Simulation summary

We ran PBEsol on HfVCS (space group P-6m2) and found that its elastic tensor component C33 is 369.1 GPa, its elastic tensor component C44 is 155.1 GPa, its polycrystalline Poisson's ratio ν (Hill average) is 0.227, its speed of sound (longitudinal, polycrystalline) is 6.489 km s⁻¹, its transverse elastic wave velocity in the polycrystal is 3.857 km s⁻¹ and its Debye temperature from elastic constants is 545.3 K.

We ran r2SCAN on Ti3C2N (space group P-3m1) and found that its elastic tensor component C33 is 561.8 GPa, its elastic tensor component C44 is 210.2 GPa, its polycrystalline Poisson's ratio ν (Hill average) is 0.194, its speed of sound (longitudinal, polycrystalline) is 10.47 km s⁻¹, its transverse elastic wave velocity in the polycrystal is 6.451 km s⁻¹ and its Debye temperature from elastic constants is 986.5 K.

We ran PBEsol on InAl3P2Sb2 (space group P3m1) and found that its elastic tensor component C33 is 129.1 GPa, its elastic tensor component C44 is 25.41 GPa, its polycrystalline Poisson's ratio ν (Hill average) is 0.283, its Vickers hardness (empirical model) is 4.768 GPa, its speed of sound (longitudinal, polycrystalline) is 5.093 km s⁻¹ and its transverse elastic wave velocity in the polycrystal is 2.801 km s⁻¹.

We ran PBEsol+D3(BJ) on CsIF6 (space group R-3m) and found that its elastic tensor component C33 is 22.16 GPa, its elastic tensor component C44 is 6.05 GPa, its polycrystalline Poisson's ratio ν (Hill average) is 0.322, its speed of sound (longitudinal, polycrystalline) is 2.493 km s⁻¹, its transverse elastic wave velocity in the polycrystal is 1.277 km s⁻¹ and its Debye temperature from elastic constants is 158.8 K.

When Ba2Zn2SiIn (space group P-6m2) is calculated with PBEsol, the elastic tensor component C33 is 60.57 GPa, the elastic tensor component C44 is 21.38 GPa, the polycrystalline Poisson's ratio ν (Hill average) is 0.289, the speed of sound (longitudinal, polycrystalline) is 3.536 km s⁻¹, the transverse elastic wave velocity in the polycrystal is 1.925 km s⁻¹ and the Debye temperature from elastic constants is 209.3 K.

We ran PBEsol on Ti2CuC (space group P63/mmc) and found that its elastic tensor component C33 is 191.1 GPa, its elastic tensor component C44 is 11.53 GPa, its polycrystalline Poisson's ratio ν (Hill average) is 0.411, its speed of sound (longitudinal, polycrystalline) is 5.688 km s⁻¹, its transverse elastic wave velocity in the polycrystal is 2.210 km s⁻¹ and its Debye temperature from elastic constants is 320.4 K.

When NaLiCo2O4 (space group R-3m) (periodic 1/1 multilayer) is calculated with PBEsol, the elastic tensor component C33 is 225.2 GPa, the elastic tensor component C44 is 65.60 GPa, the polycrystalline Poisson's ratio ν (Hill average) is 0.256, the speed of sound (longitudinal, polycrystalline) is 7.323 km s⁻¹, the transverse elastic wave velocity in the polycrystal is 4.194 km s⁻¹ and the Debye temperature from elastic constants is 677.7 K.

We ran r2SCAN on BeGeSb2 (space group I-42d) and found that its elastic tensor component C33 is 100.2 GPa, its elastic tensor component C44 is 49.63 GPa, its polycrystalline Poisson's ratio ν (Hill average) is 0.214, its speed of sound (longitudinal, polycrystalline) is 4.622 km s⁻¹, its transverse elastic wave velocity in the polycrystal is 2.789 km s⁻¹ and its Debye temperature from elastic constants is 312.0 K.

When Al2O3 (space group R-3) is calculated with r2SCAN, the elastic tensor component C33 is 369.7 GPa, the elastic tensor component C44 is 103.6 GPa, the polycrystalline Poisson's ratio ν (Hill average) is 0.225, the speed of sound (longitudinal, polycrystalline) is 10.30 km s⁻¹, the transverse elastic wave velocity in the polycrystal is 6.139 km s⁻¹ and the Debye temperature from elastic constants is 976.0 K. When Al2O3 (R-3c) is measured, the transverse speed of sound is 6.4 km/s (ceramic, 298 K, density 3.90 g/cm3). When Al2O3 (phase not stated) is measured, the Poisson's ratio is 0.26 (293 K), the longitudinal speed of sound is 10.88 km/s (polycrystal, 194.65 K, ultrasonic) and the Debye temperature is 970 K.

When CaBi2TiO6 (space group R3) is calculated with PBEsol, the elastic tensor component C33 is 102.7 GPa, the elastic tensor component C44 is 36.74 GPa, the polycrystalline Poisson's ratio ν (Hill average) is 0.334, the speed of sound (longitudinal, polycrystalline) is 4.386 km s⁻¹, the transverse elastic wave velocity in the polycrystal is 2.190 km s⁻¹ and the Debye temperature from elastic constants is 304.8 K.

When Ba2AuP (space group R3m) is calculated with PBEsol, the elastic tensor component C33 is 46.12 GPa, the elastic tensor component C44 is 16.91 GPa, the polycrystalline Poisson's ratio ν (Hill average) is 0.296, the speed of sound (longitudinal, polycrystalline) is 2.811 km s⁻¹, the transverse elastic wave velocity in the polycrystal is 1.513 km s⁻¹ and the Debye temperature from elastic constants is 154.1 K.

When MgGa2Te4 (space group I-4) is calculated with r2SCAN, the elastic tensor component C33 is 45.38 GPa, the elastic tensor component C44 is 24.89 GPa, the polycrystalline Poisson's ratio ν (Hill average) is 0.261, the speed of sound (longitudinal, polycrystalline) is 3.260 km s⁻¹, the transverse elastic wave velocity in the polycrystal is 1.854 km s⁻¹ and the Debye temperature from elastic constants is 191.9 K.

We ran HSE06 on ScZrBi (space group P4/nmm) and found that its elastic tensor component C33 is 167.9 GPa, its elastic tensor component C44 is 30.95 GPa and its polycrystalline Poisson's ratio ν (Hill average) is 0.311.

We ran rVV10 on RaAl2Br6 (space group R3) and found that its elastic tensor component C33 is 21.22 GPa, its elastic tensor component C44 is 4.61 GPa and its polycrystalline Poisson's ratio ν (Hill average) is 0.366.

When Sc2Ni2Te (space group P-6m2) is calculated with PBEsol, the elastic tensor component C33 is 136.1 GPa, the elastic tensor component C44 is 2.06 GPa and the polycrystalline Poisson's ratio ν (Hill average) is 0.459.

When MnAlSn (space group I4mm) is calculated with BEEF-vdW, the elastic tensor component C33 is 174.1 GPa, the elastic tensor component C44 is 108.3 GPa, the polycrystalline Poisson's ratio ν (Hill average) is 0.222, the speed of sound (longitudinal, polycrystalline) is 5.717 km s⁻¹, the transverse elastic wave velocity in the polycrystal is 3.418 km s⁻¹ and the Debye temperature from elastic constants is 449.9 K.

When CaTc2O8 (space group P-3m1) is calculated with vdW-DF2, the elastic tensor component C33 is 6.96 GPa, the elastic tensor component C44 is 15.58 GPa and the polycrystalline Poisson's ratio ν (Hill average) is 0.223.

We ran LDA on YZn2Al2 (space group I4/mmm) and found that its elastic tensor component C33 is 152.9 GPa, its elastic tensor component C44 is 69.78 GPa, its polycrystalline Poisson's ratio ν (Hill average) is 0.242, its speed of sound (longitudinal, polycrystalline) is 5.749 km s⁻¹, its transverse elastic wave velocity in the polycrystal is 3.352 km s⁻¹ and its Debye temperature from elastic constants is 428.7 K.

When TiV2Ga4 (space group I4/mmm) is calculated with PBEsol, the elastic tensor component C33 is 257.4 GPa, the elastic tensor component C44 is 95.19 GPa, the polycrystalline Poisson's ratio ν (Hill average) is 0.227, the speed of sound (longitudinal, polycrystalline) is 6.239 km s⁻¹, the transverse elastic wave velocity in the polycrystal is 3.707 km s⁻¹ and the Debye temperature from elastic constants is 501.9 K.

We ran PBEsol on Sc3MoRu2 (space group P4/mmm) and found that its elastic tensor component C33 is 171.8 GPa, its elastic tensor component C44 is 51.82 GPa, its polycrystalline Poisson's ratio ν (Hill average) is 0.356, its speed of sound (longitudinal, polycrystalline) is 5.246 km s⁻¹, its transverse elastic wave velocity in the polycrystal is 2.480 km s⁻¹ and its Debye temperature from elastic constants is 326.1 K.

We ran PBEsol on Nb2Ti3Ir (space group R-3m) and found that its elastic tensor component C33 is 308.9 GPa, its elastic tensor component C44 is 76.95 GPa, its polycrystalline Poisson's ratio ν (Hill average) is 0.324, its speed of sound (longitudinal, polycrystalline) is 5.603 km s⁻¹, its transverse elastic wave velocity in the polycrystal is 2.861 km s⁻¹ and its Debye temperature from elastic constants is 375.5 K.

When Ca2HgNSb (space group P4/mmm) is calculated with HSE06, the elastic tensor component C33 is 106.6 GPa, the elastic tensor component C44 is 44.39 GPa, the polycrystalline Poisson's ratio ν (Hill average) is 0.263, the speed of sound (longitudinal, polycrystalline) is 4.243 km s⁻¹, the transverse elastic wave velocity in the polycrystal is 2.406 km s⁻¹ and the Debye temperature from elastic constants is 285.2 K.

When TlGeP (space group P3m1) is calculated with LDA, the elastic tensor component C33 is 129.9 GPa, the elastic tensor component C44 is 29.45 GPa, the polycrystalline Poisson's ratio ν (Hill average) is 0.267, the speed of sound (longitudinal, polycrystalline) is 3.909 km s⁻¹, the transverse elastic wave velocity in the polycrystal is 2.203 km s⁻¹ and the Debye temperature from elastic constants is 249.3 K.

When SrLaPd2P2 (space group P-3m1) is calculated with PBEsol, the elastic tensor component C33 is 126.4 GPa, the elastic tensor component C44 is 38.49 GPa, the polycrystalline Poisson's ratio ν (Hill average) is 0.304, the speed of sound (longitudinal, polycrystalline) is 4.779 km s⁻¹, the transverse elastic wave velocity in the polycrystal is 2.537 km s⁻¹ and the Debye temperature from elastic constants is 306.3 K.

When Ti3VC2Sn2 (space group P3m1) is calculated with PBEsol, the elastic tensor component C33 is 282.1 GPa, the elastic tensor component C44 is 108.0 GPa, the polycrystalline Poisson's ratio ν (Hill average) is 0.231, the speed of sound (longitudinal, polycrystalline) is 6.521 km s⁻¹, the transverse elastic wave velocity in the polycrystal is 3.856 km s⁻¹ and the Debye temperature from elastic constants is 525.5 K.

We ran r2SCAN on Tl2NaInF6 (space group I4/m) and found that its elastic tensor component C33 is 78.76 GPa, its elastic tensor component C44 is 7.84 GPa, its polycrystalline Poisson's ratio ν (Hill average) is 0.357, its speed of sound (longitudinal, polycrystalline) is 3.172 km s⁻¹, its transverse elastic wave velocity in the polycrystal is 1.494 km s⁻¹ and its Debye temperature from elastic constants is 197.8 K.

We ran PBEsol on Ca2HgCuP2 (space group P-6m2) and found that its elastic tensor component C33 is 69.84 GPa, its elastic tensor component C44 is 25.20 GPa, its polycrystalline Poisson's ratio ν (Hill average) is 0.318, its speed of sound (longitudinal, polycrystalline) is 4.285 km s⁻¹, its transverse elastic wave velocity in the polycrystal is 2.213 km s⁻¹ and its Debye temperature from elastic constants is 270.7 K.

When TiMoN2 (space group P312) is calculated with PBEsol, the elastic tensor component C33 is 804.6 GPa, the elastic tensor component C44 is 280.0 GPa, the polycrystalline Poisson's ratio ν (Hill average) is 0.227, the speed of sound (longitudinal, polycrystalline) is 9.230 km s⁻¹, the transverse elastic wave velocity in the polycrystal is 5.486 km s⁻¹ and the Debye temperature from elastic constants is 851.0 K.

When Cu2TiBr6 (space group R-3) is calculated with rVV10, the elastic tensor component C33 is 33.58 GPa, the elastic tensor component C44 is 5.53 GPa and the polycrystalline Poisson's ratio ν (Hill average) is 0.320.

When HgSnSe (space group P3m1) is calculated with r2SCAN, the elastic tensor component C33 is 20.25 GPa, the elastic tensor component C44 is 9.12 GPa, the polycrystalline Poisson's ratio ν (Hill average) is 0.344, the speed of sound (longitudinal, polycrystalline) is 2.139 km s⁻¹, the transverse elastic wave velocity in the polycrystal is 1.043 km s⁻¹ and the Debye temperature from elastic constants is 113.4 K.

We ran PBEsol on Sr2CaAg3 (space group P4/mmm) and found that its elastic tensor component C33 is 50.47 GPa, its elastic tensor component C44 is 17.81 GPa, its free-carrier plasma energy averaged over all directions is 5.197 eV, its basal-plane Drude plasma energy ħω_p is 5.305 eV, its c-axis Drude plasma frequency is 4.975 eV and its orientation-averaged ρλ product is 11.44 10⁻¹⁶ Ω m².

We ran PBEsol on CaCu2P2 (space group P-3m1) and found that its elastic tensor component C33 is 107.2 GPa, its elastic tensor component C44 is 41.70 GPa, its free-carrier plasma energy averaged over all directions is 4.724 eV, its basal-plane Drude plasma energy ħω_p is 5.193 eV, its c-axis Drude plasma frequency is 3.609 eV and its orientation-averaged ρλ product is 10.66 10⁻¹⁶ Ω m².